Simulation summary

According to PBEsol ΔSCF on r2SCAN+rVV10 geometries, a surface W atom (bonded to H and 10 W, and to C of the adsorbate; level with the adsorbate-free surface's top heavy atom; one of 3 alike) beside intact adsorbed Ru(EtCp)2 on W(110) (clean surface) (adsorbed at an areal density of 0.88/nm²) (remark: its lab check passed, but had no case like this; partly dissociated, with a bond stretched by over 18%) has a core-level W 4f7/2 binding energy (from the Fermi level, calibrated to one measured line) of 31.28 eV and a core-level W 4f7/2 binding-energy shift (relative to the substrate's own line) of -0.11 eV.